Calculated properties

| formula | symmetry | case | functional | result |
|---|---|---|---|---|
| C15 HfW2 | Fd-3m | (311) surface | DFT-r2SCAN | molecular H2O adsorption energy (DFT, r2SCAN) -1.12 eV |
| PdRh2Nb4Se12 | #12 | - | r²SCAN+rVV10 | energy barrier for interlayer sliding 4.57 meV/Å^2; sliding barrier ΔE_slide (larger value if there are two inequivalent gaps) 4.57 meV/Å^2 |
| Y5BSe4 | #87 | - | r²SCAN+rVV10 | E_surf for the lowest-energy termination of the most easily formed face 0.80 J/m²; work function Φ for the most stable facet and termination 2.75 eV |
| Mn6Rh5Ga | #65 | - | DFT-r2SCAN | maximum local moment m_max 3.77 Bohr magnetons; J_s 0.00 T; abs((N_↑ − N_↓)/(N_↑ + N_↓)) at E_F 0.00 %; ferromagnetic stabilization energy relative to the lowest competing magnetic order -127 meV per magnetic atom |
| YRu3B2 | P6/mmm | - | r²SCAN+rVV10 | elongation of the equilibrium crystal shape 1.02; equilibrium morphology flatness 1; surface area fraction of the dominant form on the equilibrium crystal shape 25 %; area-weighted mean surface energy from the Wulff construction 2.64 J/m²; 5 nm particle formation energy -0.239 eV per atom; Wadell sphericity of the Wulff polyhedron 0.98 |
| Sb8Te9 | #166 | - | DFT-HSE06 | computed lowest direct bandgap 0.07 eV; computed fundamental gap including spin–orbit effects 0.00 eV |
| enstatite (magnesium metasilicate) | - | neutral vacant O site (VO), O-rich | DFT-r2SCAN | energy of formation 6.01 eV |
| HfNbO4 | #109 | Zn interstitial (Zn(i)) | DFT-r2SCAN | Zn-induced change in net cell magnetic moment (one atom added) 0.00 Bohr magnetons |